First-principles data

adsorbed TiNBr on N/Ti-terminated TiN(100); rev-vdW-DF2; shortest adsorbate-to-substrate Ti–N bond distance: 1.93 Å; shortest adsorbate-surface Ti-Ti bond length: 2.74 Å; shortest adsorbate-to-substrate Br–Ti bond distance: 2.87 Å; shortest adsorbate-to-substrate N–Ti bond distance: 1.84 Å; d(Ti–Br) in the adsorbate: 2.53 Å; d(Ti–N) in the adsorbate: 1.78 Å